Simulation summary

r²SCAN predicts that trigonal Al$_{2}$Hf$_{4}$CN (P-3m1, no. 164) has a λ$_{dip}$ (reflectance) of 570 nm and a dip reflectivity R$_{dip}$ of 44 %. r²SCAN predicts that rhombohedral Ni$_{15}$Fe$_{2}$La$_{2}$ (R-3m, no. 166) has a shortest Fe–Fe bond length of 2.28 angstrom, a shortest Ni–Ni bond length of 2.38 angstrom and a closest La–Ni contact distance of 2.99 angstrom. r²SCAN gives Sr6Ga2N (Fm-3m) a bulk modulus B$_{0}$ of 26 GPa. r²SCAN+rVV10 gives SrCaZnSbAs (Cmc21) a closest Zn–As contact distance of 2.42 angstrom, a closest Zn–Sb contact distance of 2.61 angstrom, a closest Ca–As contact distance of 3.01 angstrom and a closest Sr–As contact distance of 3.15 angstrom.